initially bare monoclinic HfO2(-111), after adsorbing 3.1 HBr per nm², 1.31 nm² cell
functional: HSE06//r2SCAN+rVV10
remark: a rebuilt layer, which a real surface needn't reach
vacuum-referenced valence-band maximum (VBM) of the slab: -7.66 eV
lowest empty electronic level of the slab, measured from vacuum: -2.40 eV

α-cristobalite SiO2(101) surface with 4.9 single silanols/nm², etch step (*O)SiF3 + HF(g) → *OH + SiF4(g) (HF breaking the last Si-O back bond), 1.63 nm² cell
functional: r2SCAN+rVV10
HOMO level of the slab before the etch step (E_vac = 0): -8.28 eV
pre-reaction lowest unoccupied energy level of the slab with respect to vacuum: -1.60 eV
Δμ_z per cell (TS − initial surface, z pointing out of the surface): -0.26 e Å